Calculated properties

Calculations on an O vacancy with added NH near the interface of amorphous HfO2 on amorphous In2O3 (0.0 Å into the a-HfO2 from interface 1) with r²SCAN (remark: one site in one model; the glass itself may hold the carrier; the passivant doesn't stay bonded at the defect; the defect moves or rebonds away from this site; includes a wider rearrangement of the stack; its depth differs with its charge; the same calculation in HSE06 missed its lab check) yield a (+5/+3) charge transition level above the a-In2O3 VBM of 0.84 eV.